Computed values

[rigid-ion Morse (force field)] orthorhombic Ti2SiGeO8 (Immm), +1.5% biaxial strain in the (001) plane: strain-induced change in total energy = 8.170 meV/atom, average in-plane normal stress (+ tensile, − compressive) = 8.797 GPa
[DFT (PBEsol)] cubic lithium zinc nitride (F-43m), +1.6% biaxial strain in the (110) plane, other dimensions held: strain-induced change in total energy = 4.222 meV/atom, average in-plane normal stress (+ tensile, − compressive) = 4.576 GPa
[EAM (force field)] FePtPdNi (Cmmm), -0.75% biaxial strain in the (001) plane: strain-induced change in total energy = 1.164 meV/atom, average in-plane normal stress (+ tensile, − compressive) = -1.929 GPa
[DFT (PBEsol)] ZrSiC2 (R3m), +3.6% biaxial strain in the (0001) plane: strain-induced change in total energy = 30.84 meV/atom, average in-plane normal stress (+ tensile, − compressive) = 9.968 GPa
[DFT (PBE)] 8H-SiC (P63mc), +1% uniaxial strain along [1-100], other dimensions held: strain-induced change in total energy = 1.530 meV/atom, axial stress under uniaxial loading (tensile positive) = 4.736 GPa
[DFT (PBEsol)] LaLuY2O6 (Pm), -3% uniaxial strain along [010], other dimensions held: strain-induced change in total energy = 10.24 meV/atom, axial stress under uniaxial loading (tensile positive) = -7.774 GPa
[PET-OMat-S+D3(BJ) (machine-learned potential)] hexagonal lanthana (P-3m1), -3% biaxial strain in the (0001) plane: strain-induced change in total energy = 21.49 meV/atom, average in-plane normal stress (+ tensile, − compressive) = -7.351 GPa
[DFT (PBEsol)] tetragonal lead molybdenum tungsten oxide (Pb2MoWO8) (I-4), -3% uniaxial strain along [110], other dimensions held: strain-induced change in total energy = 6.538 meV/atom, axial stress under uniaxial loading (tensile positive) = -4.576 GPa